According to r2SCAN on HSE06 geometries, a manganese dopant on a silicon site in 3C-SiC (F-43m) (3C polytype, charge -1, spin 2, about Cs symmetry, nucleus: Mn with 4 C at 2.01 to 2.02 Å, part of the defect and with the most spin) (remark: not checked against measurements) has a manganese-55 quadrupolar coupling constant of 25.7 MHz.

According to DD-PBE0 on HSE06 geometries, a manganese dopant on a gallium site in zinc blende GaAs (F-43m) (charge 0, spin 2, about C3v symmetry, nucleus: Mn with 4 As at 2.50 to 2.52 Å, part of the defect and with the most spin) (remark: not checked against measurements) has a manganese-55 quadrupolar coupling constant of 24.0 MHz.

At the HSE06 level, In on Ga's site next to Mn on Ga's site in wurtzite GaN (P63mc) (charge +1, spin 3/2, about C1 symmetry, nucleus: Mn with 4 N at 1.86 to 1.93 Å, part of the defect and with the most spin) (remark: not checked against measurements) shows a manganese-55 quadrupolar coupling constant of -57.9 MHz and an EFG asymmetry (Vxx − Vyy)/Vzz of 0.77.

According to DD-PBE0 on HSE06 geometries, a manganese dopant on a titanium site in anatase TiO₂ (charge -2, spin 5/2, about D2d symmetry, nucleus: Mn with 6 O at 2.05 to 2.19 Å, part of the defect and with the most spin) (remark: not checked against measurements) has a manganese-55 quadrupolar coupling constant of 15.4 MHz.

According to DD-PBE0 on HSE06 geometries, a manganese dopant on a boron site in cubic BN (charge +2, spin 1, about Td symmetry, nucleus: Mn with 4 N at 1.73 Å, part of the defect and with the most spin) (remark: not checked against measurements) has a manganese-55 quadrupolar coupling constant of 0.00 MHz.